Calculated properties

## V$_{3}$Ca$_{2}$Sr$_{3}$O$_{13}$ in P$\bar{1}$, (010)-oriented surface
r2SCAN+U results
adsorption energy of atomic hydrogen on a surface anion: 0.40 eV

## Al$_{4}$CuPtNa$_{2}$Ge$_{2}$ in I4/mmm
r²SCAN results
B$_{0}$: 59 GPa

## ordered K$_{0.5}$Na$_{0.5}$GaTi$_{2}$O$_{6}$ in P2$_{1}$/m, (001)-oriented surface
r2SCAN+rVV10 results
depth of the valence band maximum below the vacuum level in semilocal DFT: 5.14 eV
electron affinity χ from a semilocal functional: 1.59 eV

## MoW$_{2}$Sc in P4/nmm
r²SCAN results
shear modulus of elasticity: 86 GPa
E: 216 GPa

## Li2LuSiN3 in C2/m
r²SCAN results
volumetric mass density: 5.57 g/cm3
E$_{hull}$ (compound itself excluded from the hull): 180 meV per atom
E$_{coh}$: 5.00 eV per atom

## Hg$_{4}$Sc$_{3}$N$_{2}$ in P$\bar{3}$m1
r2SCAN+rVV10 results
enthalpy of formation: -1.11 eV per atom

## YB3O6 in Pbcn, (010) surface
r2SCAN+rVV10 results
E$_{surf}$: 0.88 J/m2

## Na$_{5}$SrGeSb$_{5}$P$_{12}$O$_{48}$ in P2/m
r²SCAN results
volumetric mass density: 3.68 g/cm3
E$_{coh}$: 4.98 eV per atom

## hexagonal antiperovskite Ba$_{3}$SbN
r²SCAN results
volumetric mass density: 5.46 g/cm3
E$_{hull}$ (compound itself excluded from the hull): -123 meV per atom
E$_{coh}$: 3.78 eV per atom

## Sn$_{4}$Au$_{4}$Hf$_{3}$ in I$\bar{4}$2m, (213)-oriented surface
r²SCAN results
remark: may be polar
E$_{surf}$: 1.44 J/m2

## Ba$_{5}$B$_{3}$O$_{9}$Br in P6$_{3}$/m
r²SCAN results
cell volume per atom: 18.3 Å3/atom

## ZrHf$_{2}$Ca$_{2}$C$_{3}$O$_{2}$ in I4/mmm
r²SCAN results
B$_{0}$: 174 GPa